Relaxed structures from a DFT study of SiH2CH3 adsorbed on Si-terminated C54-TiSi2(111) precovered with 3.9 (Cp) per nm²

They can include metastable forms and reference structures, such as a clean host or a free molecule. Learned potentials proposed many of the starting structures, and made any amorphous part.

A slab (C36H40Si65Ti32), relaxed in rev-vdW-DF2 with the first 40 atoms held:
173
Lattice="13.9682 0 0 -5.9337 13.0041 0 0 0 25" pbc="T T F"
Si 10.981 0.555 6
Si 1.509 2.181 6
Si 6.006 3.806 6
Si 10.502 5.432 6
Si 1.03 7.057 6
Si 5.526 8.683 6
Si -3.946 10.308 6
Si 0.551 11.934 6
Si 8.08 1.548 6.934
Si -1.392 3.174 6.934
Si 3.104 4.799 6.934
Si 7.601 6.425 6.934
Si -1.871 8.05 6.934
Si 2.625 9.676 6.934
Si 7.122 11.301 6.934
Si -2.35 12.927 6.934
Ti 13.449 0.798 7.256
Ti 3.977 2.423 7.256
Ti 8.473 4.049 7.256
Ti -0.999 5.674 7.256
Ti 3.498 7.3 7.256
Ti 7.994 8.925 7.256
Ti -1.478 10.551 7.256
Ti 3.019 12.176 7.256
Ti 6.051 0.165 8.19
Ti 10.548 1.791 8.19
Ti 1.076 3.416 8.19
Ti 5.572 5.042 8.19
Ti 10.068 6.667 8.19
Ti 0.597 8.293 8.19
Ti 5.093 9.918 8.19
Ti -4.379 11.544 8.19
Si 1.948 1.04 8.512
Si 6.445 2.666 8.512
Si 10.941 4.291 8.512
Si 1.469 5.917 8.512
Si 5.965 7.542 8.512
Si -3.506 9.168 8.512
Si 0.99 10.793 8.512
Si 5.486 12.419 8.512
Si 8.486 0.454 9.447
Si 12.97 2.092 9.448
Si 3.505 3.712 9.441
Si 8.006 5.34 9.445
Si -1.466 6.963 9.45
Si 3.043 8.587 9.456
Si 7.549 10.2 9.46
Si -1.937 11.838 9.459
Si 4.346 1.302 9.747
Si 8.832 2.919 9.73
Si -0.639 4.557 9.744
Si 3.859 6.169 9.718
Si 8.373 7.786 9.725
Si -1.101 9.421 9.74
Si 3.396 11.044 9.727
Si 7.884 12.656 9.718
Si 10.43 5.548 10.55
Si 10.903 0.647 10.575
Si 1.448 2.281 10.552
Si 5.964 3.911 10.569
Si 0.977 7.195 10.555
Si 5.453 8.808 10.559
Si -4.022 10.419 10.601
Si 0.476 12.029 10.591
Ti 6.822 1.503 11.14
Ti 1.825 4.769 11.13
Ti 11.308 3.145 11.163
Ti 6.339 6.399 11.16
Ti -3.122 8.018 11.165
Ti 1.392 9.664 11.182
Ti 5.896 11.279 11.185
Ti -3.596 12.907 11.165
Ti 13.318 0.83 11.868
Ti 3.478 7.409 11.905
Ti 7.944 9.002 11.875
Ti -1.578 10.61 11.918
Ti 2.906 12.246 11.884
Ti 3.858 2.457 11.999
Ti 8.41 4.088 11.979
Ti -1.02 5.72 12.027
Si 4.835 0.076 12.237
Si 9.323 1.691 12.194
Si -0.187 3.316 12.185
Si 4.253 5.014 12.158
Si 8.801 6.635 12.232
Si -0.63 8.266 12.222
Si 3.849 9.916 12.239
Si 8.382 11.474 12.279
Si 6.015 3.536 12.941
Si 1.191 6.738 12.937
Si 1.516 1.792 12.991
Si 10.581 5.14 12.97
Si 5.634 8.403 12.988
Si 11.106 0.328 13.128
Si -3.808 9.984 13.168
Si 0.708 11.724 13.181
H 8.827 3.706 13.878
H 3.043 7.779 14.375
Si 7.546 3.181 14.625
C 2.224 7.06 14.622
C 3.253 2.357 14.745
H 3.516 3.407 14.686
C -1.59 5.68 14.69
H 7.161 6.34 14.742
H -1.304 6.725 14.653
H 7.391 9.028 14.679
C 4.127 1.271 14.845
H 5.21 1.331 14.772
H 7.731 1.702 14.766
C -0.729 4.587 14.818
H 0.355 4.634 14.765
H 3.57 5.266 14.839
H 9.729 8.245 14.82
C 6.438 8.488 14.805
H 4.494 11.822 14.823
H 2.54 9.812 14.905
C 1.891 1.859 14.989
C 11.006 5.207 14.952
H -1.581 8.66 15.016
H 7.2 11.756 15.004
C 5.132 12.704 15.013
C -3.784 9.225 15.052
H -0.095 10.485 15.094
C 0.742 11.206 15.12
C 3.369 0.104 15.183
C -1.498 3.443 15.207
C 2.729 5.819 15.245
C 6.514 7.072 15.221
C 2.041 0.456 15.309
C 11.15 3.817 15.334
H -2.175 12.099 15.286
H 12.85 2.434 15.354
H 1.112 2.49 15.422
H 10.253 5.867 15.396
H 0.631 8.469 15.46
C -2.386 9.17 15.54
C 2.06 10.61 15.465
C 6.495 12.41 15.514
H -4.713 12.783 15.529
H 10.34 3.149 15.605
C 1.205 7.557 15.589
C 5.431 9.089 15.705
H 5.163 10.14 15.705
C 10.493 0.613 16.02
H 9.469 0.979 15.985
C -4.492 10.014 16.085
H 8.407 10.216 16.098
C 5.597 6.862 16.215
C 0.544 12.242 16.167
C 7.601 3.94 16.349
H -0.351 12.84 16.292
H 7.745 5.027 16.361
C 2.062 5.597 16.415
C 4.924 8.107 16.51
C 1.108 6.668 16.619
C 2.564 11.238 16.565
C 12.631 0.105 16.67
H 5.381 5.912 16.701
C -2.284 9.893 16.694
H 8.426 3.471 16.909
H 6.664 3.707 16.878
C 11.425 0.845 16.99
C -3.594 10.412 17.034
H 3.518 11.03 17.049
C 1.622 12.247 17.001
H 2.22 4.758 17.094
H 4.124 8.227 17.241
H 13.545 0.116 17.265
H -1.371 10.074 17.263
H 0.41 6.739 17.453
H 11.302 1.489 17.861
H -3.816 11.023 17.908
H 1.755 12.892 17.87

A slab (C36H40Si65Ti32), relaxed in rev-vdW-DF2 with the first 40 atoms held:
173
Lattice="13.9682 0 0 -5.9337 13.0041 0 0 0 25" pbc="T T F"
Si 10.981 0.555 6
Si 1.509 2.181 6
Si 6.006 3.806 6
Si 10.502 5.432 6
Si 1.03 7.057 6
Si 5.526 8.683 6
Si -3.946 10.308 6
Si 0.551 11.934 6
Si 8.08 1.548 6.934
Si -1.392 3.174 6.934
Si 3.104 4.799 6.934
Si 7.601 6.425 6.934
Si -1.871 8.05 6.934
Si 2.625 9.676 6.934
Si 7.122 11.301 6.934
Si -2.35 12.927 6.934
Ti 13.449 0.798 7.256
Ti 3.977 2.423 7.256
Ti 8.473 4.049 7.256
Ti -0.999 5.674 7.256
Ti 3.498 7.3 7.256
Ti 7.994 8.925 7.256
Ti -1.478 10.551 7.256
Ti 3.019 12.176 7.256
Ti 6.051 0.165 8.19
Ti 10.548 1.791 8.19
Ti 1.076 3.416 8.19
Ti 5.572 5.042 8.19
Ti 10.068 6.667 8.19
Ti 0.597 8.293 8.19
Ti 5.093 9.918 8.19
Ti -4.379 11.544 8.19
Si 1.948 1.04 8.512
Si 6.445 2.666 8.512
Si 10.941 4.291 8.512
Si 1.469 5.917 8.512
Si 5.965 7.542 8.512
Si -3.506 9.168 8.512
Si 0.99 10.793 8.512
Si 5.486 12.419 8.512
Si 8.502 0.448 9.45
Si 3.507 3.706 9.445
Si 12.987 2.09 9.456
Si 8.006 5.342 9.453
Si -1.465 6.962 9.461
Si 3.056 8.577 9.454
Si 7.54 10.212 9.455
Si -1.935 11.83 9.451
Si 4.344 1.297 9.716
Si 8.835 2.916 9.746
Si 3.874 6.15 9.717
Si 8.373 7.796 9.741
Si -1.099 9.413 9.735
Si 3.394 11.033 9.726
Si 7.887 12.666 9.722
Si -0.63 4.554 9.757
Si 10.91 0.659 10.588
Si 1.43 2.284 10.575
Si 5.968 3.922 10.604
Si 10.429 5.558 10.56
Si 0.964 7.174 10.558
Si 5.446 8.802 10.581
Si -4.02 10.415 10.586
Si 0.482 12.035 10.566
Ti 6.839 1.496 11.132
Ti 1.391 9.645 11.149
Ti -3.595 12.895 11.142
Ti 11.323 3.152 11.172
Ti 1.851 4.783 11.172
Ti 6.341 6.409 11.17
Ti -3.119 8.027 11.189
Ti 5.882 11.273 11.163
Ti 13.357 0.855 11.895
Ti 3.84 2.463 11.914
Ti 3.476 7.394 11.855
Ti 7.895 9.004 11.907
Ti -1.599 10.614 11.898
Ti 2.927 12.243 11.884
Ti 8.385 4.087 11.996
Ti -1.031 5.726 12.027
Si 4.843 0.083 12.211
Si 9.346 1.692 12.25
Si -0.151 3.324 12.244
Si 4.296 5.005 12.223
Si -0.647 8.276 12.239
Si 8.358 11.496 12.225
Si 8.812 6.634 12.26
Si 3.846 9.882 12.268
Si 5.964 3.373 12.974
Si 10.585 5.089 12.974
Si 1.168 6.81 12.998
Si 11.13 0.236 13.132
Si 1.613 1.836 13.115
Si 5.641 8.445 13.137
Si 0.662 11.608 13.053
Si -3.826 10.12 13.161
H 8.762 3.914 13.925
H 2.567 7.983 14.585
H 1.25 9.901 14.604
H -2.61 12.696 14.617
Si 7.499 3.367 14.677
C -1.669 5.686 14.711
H -1.481 6.757 14.68
C -0.716 4.671 14.836
H 0.361 4.811 14.804
C 1.851 7.172 14.829
H 10.322 7.545 14.822
H 4.835 11.587 14.846
H 8.591 9.57 14.928
C 0.88 10.895 14.893
C 3.142 0.694 14.999
C 10.971 5.08 14.953
H 3.325 5.443 15.037
H 4.991 6.995 15.006
C -4.285 9.692 15.047
H 7.455 11.73 14.983
C 5.337 12.559 15.007
C 1.824 1.336 15.07
H 7.873 1.969 15.055
C 5.489 7.977 15.077
C -1.384 3.456 15.207
H 0.923 0.752 15.285
C 11.233 3.702 15.307
H -1.311 10.455 15.299
H -0.908 2.489 15.364
H 10.161 5.644 15.426
H 7.652 7.327 15.39
C -3.604 8.44 15.433
H 2.858 11.845 15.45
H 5.156 1.383 15.537
C 4.083 1.572 15.493
C 2.535 6.033 15.498
C 6.732 12.376 15.478
H 10.474 2.963 15.553
C -0.408 10.988 15.592
C 6.831 7.968 15.706
H 0.139 8.442 15.687
H 3.697 9.271 15.682
C 1.799 11.749 15.662
C 2.061 2.608 15.764
C 0.837 7.621 15.829
C 4.743 9.009 15.834
C 10.652 0.416 16.041
H 9.619 0.757 16.019
C 3.412 2.748 15.974
H 1.288 3.319 16.035
H 6.773 5.38 15.998
C -3.954 10.637 16.14
C 7.235 4.408 16.217
H -4.316 11.661 16.205
H 3.905 3.609 16.424
C 12.837 0.067 16.641
C -2.933 8.635 16.606
C -0.277 11.885 16.618
H 8.185 4.585 16.746
C 1.999 5.866 16.739
C 6.872 8.924 16.681
C 1.091 12.355 16.663
C 5.577 9.567 16.76
H 6.568 3.854 16.896
C 0.948 6.843 16.94
C 11.59 0.721 16.984
H -2.316 7.9 17.125
C -3.17 9.995 17.053
H 13.748 0.117 17.238
H 7.741 9.185 17.285
H -1.074 12.213 17.284
H 7.421 0.061 17.39
H 5.319 10.375 17.445
H 2.296 5.114 17.471
H 0.34 6.93 17.84
H 11.44 1.361 17.853
H -2.768 10.426 17.97

A slab (C36H40Si65Ti32), relaxed in rev-vdW-DF2 with the first 40 atoms held:
173
Lattice="13.9682 0 0 -5.9337 13.0041 0 0 0 25" pbc="T T F"
Si 10.981 0.555 6
Si 1.509 2.181 6
Si 6.006 3.806 6
Si 10.502 5.432 6
Si 1.03 7.057 6
Si 5.526 8.683 6
Si -3.946 10.308 6
Si 0.551 11.934 6
Si 8.08 1.548 6.934
Si -1.392 3.174 6.934
Si 3.104 4.799 6.934
Si 7.601 6.425 6.934
Si -1.871 8.05 6.934
Si 2.625 9.676 6.934
Si 7.122 11.301 6.934
Si -2.35 12.927 6.934
Ti 13.449 0.798 7.256
Ti 3.977 2.423 7.256
Ti 8.473 4.049 7.256
Ti -0.999 5.674 7.256
Ti 3.498 7.3 7.256
Ti 7.994 8.925 7.256
Ti -1.478 10.551 7.256
Ti 3.019 12.176 7.256
Ti 6.051 0.165 8.19
Ti 10.548 1.791 8.19
Ti 1.076 3.416 8.19
Ti 5.572 5.042 8.19
Ti 10.068 6.667 8.19
Ti 0.597 8.293 8.19
Ti 5.093 9.918 8.19
Ti -4.379 11.544 8.19
Si 1.948 1.04 8.512
Si 6.445 2.666 8.512
Si 10.941 4.291 8.512
Si 1.469 5.917 8.512
Si 5.965 7.542 8.512
Si -3.506 9.168 8.512
Si 0.99 10.793 8.512
Si 5.486 12.419 8.512
Si 3.504 3.711 9.449
Si 8.493 0.444 9.452
Si 12.971 2.092 9.452
Si 8.017 5.326 9.454
Si -1.461 6.963 9.454
Si 3.055 8.583 9.456
Si 7.542 10.201 9.453
Si -1.939 11.84 9.461
Si 8.84 2.893 9.728
Si -0.635 4.559 9.748
Si 3.87 6.157 9.714
Si 8.363 7.79 9.726
Si -1.098 9.419 9.739
Si 3.395 11.039 9.732
Si 7.881 12.661 9.72
Si 4.345 1.3 9.75
Si 1.449 2.288 10.547
Si 10.879 0.66 10.596
Si 5.937 3.909 10.562
Si 10.432 5.56 10.55
Si 0.974 7.181 10.564
Si 5.456 8.803 10.596
Si -4.027 10.417 10.598
Si 0.486 12.024 10.593
Ti 11.3 3.157 11.148
Ti 6.348 6.389 11.143
Ti 5.883 11.287 11.138
Ti 6.835 1.51 11.15
Ti 1.846 4.775 11.175
Ti -3.112 8.026 11.175
Ti 1.409 9.643 11.19
Ti -3.6 12.904 11.173
Ti 13.312 0.841 11.879
Ti 8.409 4.11 11.887
Ti 3.47 7.392 11.861
Ti 7.885 8.995 11.9
Ti -1.579 10.612 11.91
Ti 2.914 12.234 11.908
Ti 3.896 2.466 12.012
Ti -1.039 5.729 12.028
Si 4.839 0.069 12.232
Si -0.201 3.332 12.189
Si 4.302 5.011 12.193
Si 8.808 6.633 12.225
Si -0.621 8.267 12.229
Si 9.307 1.72 12.293
Si 3.915 9.859 12.281
Si 8.364 11.476 12.269
Si 1.526 1.842 12.972
Si 6.113 3.518 12.959
Si 10.558 5.126 12.972
Si 1.193 6.793 13.008
Si 11.107 0.273 13.136
Si -3.824 10.022 13.144
Si 5.69 8.327 13.151
Si 0.687 11.678 13.181
H -1.327 6.695 14.618
H 2.753 7.78 14.638
H 5.205 1.247 14.747
C 3.298 2.366 14.711
H 3.619 3.4 14.651
H 0.336 4.617 14.74
C -1.614 5.65 14.657
C 4.12 1.24 14.812
C -0.748 4.559 14.786
C 1.982 7.014 14.847
H 9.576 8.381 14.813
H 4.243 11.714 14.762
H 3.358 5.216 14.901
H 7.567 6.391 14.909
H 4.904 6.748 14.861
H 2.387 9.708 14.873
C 1.918 1.936 14.967
C 10.989 5.178 14.951
C 5.621 7.572 14.998
C -3.839 9.314 15.023
H 6.872 11.287 14.97
C 4.972 12.516 14.96
Si 7.084 3.435 15.129
H 8.356 4.225 15.114
H -1.699 8.539 15.058
H -0.219 10.444 15.064
C 0.638 11.139 15.111
C 3.308 0.113 15.159
C -1.511 3.418 15.197
C 1.999 0.529 15.293
H 7.464 1.995 15.317
H 12.84 2.41 15.349
C 11.137 3.791 15.334
H -2.278 12.092 15.267
H 1.171 2.609 15.393
C 2.558 5.763 15.393
H 10.238 5.84 15.395
C 6.977 7.149 15.421
C 1.94 10.511 15.451
C 6.289 12.067 15.456
H -4.791 12.903 15.514
H 10.318 3.134 15.61
C -2.466 9.131 15.55
H 0.403 8.341 15.825
C 10.464 0.527 15.935
H 9.498 1.026 15.892
C 0.992 7.43 15.875
C 5.224 8.584 16.001
H 4.261 9.088 16.019
C -4.492 10.188 16.019
H 8.431 10.482 15.978
C 0.474 12.185 16.151
H -0.408 12.801 16.283
H 5.579 5.005 16.401
C 7.338 7.867 16.525
C 2.478 11.143 16.533
C 5.988 3.998 16.557
C 1.959 5.474 16.583
C 6.603 12.787 16.575
H 5.16 3.291 16.704
C -2.33 9.852 16.702
C 11.443 0.686 16.875
C 0.982 6.505 16.876
C 6.254 8.763 16.879
C -3.592 10.503 16.995
H 3.441 10.934 16.996
C 1.564 12.177 16.97
H 8.287 7.802 17.055
H 2.174 4.613 17.216
H 7.517 12.7 17.165
H -1.423 9.947 17.301
H 6.595 4.023 17.476
H 11.422 1.383 17.713
H 6.272 9.469 17.709
H 0.339 6.526 17.755
H 1.726 12.832 17.826
H -3.776 11.146 17.856

A slab (C36H40Si65Ti32), relaxed in rev-vdW-DF2 with the first 40 atoms held:
173
Lattice="13.9682 0 0 -5.9337 13.0041 0 0 0 25" pbc="T T F"
Si 10.981 0.555 6
Si 1.509 2.181 6
Si 6.006 3.806 6
Si 10.502 5.432 6
Si 1.03 7.057 6
Si 5.526 8.683 6
Si -3.946 10.308 6
Si 0.551 11.934 6
Si 8.08 1.548 6.934
Si -1.392 3.174 6.934
Si 3.104 4.799 6.934
Si 7.601 6.425 6.934
Si -1.871 8.05 6.934
Si 2.625 9.676 6.934
Si 7.122 11.301 6.934
Si -2.35 12.927 6.934
Ti 13.449 0.798 7.256
Ti 3.977 2.423 7.256
Ti 8.473 4.049 7.256
Ti -0.999 5.674 7.256
Ti 3.498 7.3 7.256
Ti 7.994 8.925 7.256
Ti -1.478 10.551 7.256
Ti 3.019 12.176 7.256
Ti 6.051 0.165 8.19
Ti 10.548 1.791 8.19
Ti 1.076 3.416 8.19
Ti 5.572 5.042 8.19
Ti 10.068 6.667 8.19
Ti 0.597 8.293 8.19
Ti 5.093 9.918 8.19
Ti -4.379 11.544 8.19
Si 1.948 1.04 8.512
Si 6.445 2.666 8.512
Si 10.941 4.291 8.512
Si 1.469 5.917 8.512
Si 5.965 7.542 8.512
Si -3.506 9.168 8.512
Si 0.99 10.793 8.512
Si 5.486 12.419 8.512
Si 8.485 0.455 9.447
Si 12.969 2.093 9.448
Si 3.505 3.712 9.441
Si 8.007 5.341 9.444
Si -1.466 6.964 9.45
Si 3.042 8.588 9.454
Si 7.549 10.2 9.461
Si -1.937 11.838 9.459
Si 4.346 1.302 9.748
Si 8.833 2.92 9.731
Si -0.639 4.557 9.744
Si 3.857 6.17 9.718
Si 8.373 7.787 9.726
Si -1.101 9.421 9.739
Si 3.395 11.044 9.727
Si 7.884 12.656 9.718
Si 10.43 5.548 10.549
Si 10.902 0.649 10.574
Si 1.447 2.28 10.553
Si 5.965 3.91 10.567
Si 0.978 7.196 10.554
Si 5.455 8.81 10.557
Si -4.023 10.419 10.602
Si 0.476 12.03 10.591
Ti 6.822 1.503 11.141
Ti 1.824 4.769 11.126
Ti 11.309 3.145 11.168
Ti 6.337 6.398 11.154
Ti -3.123 8.018 11.165
Ti 1.392 9.666 11.18
Ti 5.896 11.283 11.184
Ti -3.594 12.906 11.168
Ti 13.319 0.831 11.867
Ti 3.476 7.409 11.911
Ti 7.945 9.002 11.882
Ti -1.576 10.611 11.917
Ti 2.909 12.249 11.883
Ti 3.857 2.457 11.999
Ti 8.41 4.09 11.978
Ti -1.018 5.72 12.028
Si 4.836 0.077 12.241
Si 9.32 1.695 12.193
Si -0.184 3.317 12.188
Si 4.252 5.013 12.152
Si 8.799 6.636 12.227
Si -0.63 8.266 12.22
Si 3.848 9.92 12.236
Si 8.382 11.476 12.28
Si 6.015 3.538 12.94
Si 1.194 6.731 12.93
Si 1.517 1.789 12.994
Si 10.581 5.146 12.97
Si 5.632 8.394 12.971
Si 11.107 0.345 13.127
Si -3.804 9.987 13.168
Si 0.712 11.727 13.18
H 8.827 3.71 13.879
H 3.079 7.788 14.333
Si 7.545 3.184 14.623
C 2.262 7.069 14.591
H 7.458 9.025 14.598
C 3.245 2.37 14.744
H 3.499 3.422 14.678
C -1.595 5.708 14.693
H 7.186 6.343 14.723
H -1.312 6.754 14.65
H 5.21 1.359 14.78
H 7.732 1.706 14.767
C -0.732 4.617 14.828
H 0.352 4.665 14.777
H 3.615 5.285 14.838
H 9.765 8.244 14.821
C 6.498 8.502 14.754
H 4.519 11.856 14.837
C 4.128 1.292 14.852
H 2.564 9.826 14.902
C 1.887 1.862 14.992
C 11.002 5.232 14.953
H -1.554 8.703 15.025
H 7.229 11.818 15.016
C 5.149 12.745 15.018
C -3.767 9.232 15.054
H -0.072 10.493 15.104
C 0.763 11.217 15.12
C 3.379 0.121 15.197
C -1.5 3.473 15.219
C 2.768 5.839 15.232
C 6.556 7.093 15.195
C 2.048 0.463 15.321
C 11.147 3.845 15.34
H -2.157 12.119 15.307
H -1.118 2.465 15.369
H 1.104 2.49 15.422
H 10.245 5.892 15.391
H 0.66 8.483 15.406
C 1.238 7.576 15.549
C -2.37 9.2 15.547
C 2.085 10.625 15.461
C 6.515 12.466 15.523
H -4.699 12.784 15.547
H 10.337 3.178 15.612
H 5.258 10.191 15.637
C 5.511 9.136 15.653
C 10.5 0.648 16.025
H 9.473 1.005 15.987
C -4.491 10.008 16.086
H 8.405 10.193 16.094
C 5.644 6.916 16.201
C 0.568 12.257 16.164
C 7.592 3.949 16.346
H -0.327 12.855 16.29
H 7.752 5.034 16.354
C 2.096 5.628 16.402
C 4.994 8.176 16.479
C 1.138 6.698 16.589
C 2.592 11.257 16.557
C 12.641 0.161 16.68
H 5.416 5.978 16.704
C -2.284 9.923 16.702
H 8.405 3.472 16.916
H 6.647 3.731 16.866
C 11.426 0.888 16.997
C -3.603 10.42 17.038
H 3.549 11.053 17.036
C 1.65 12.266 16.994
H 2.253 4.798 17.09
H 4.203 8.323 17.214
H 13.554 0.181 17.277
H -1.376 10.118 17.274
H 0.436 6.776 17.418
H 11.294 1.53 17.869
H -3.838 11.027 17.912
H 1.785 12.914 17.86
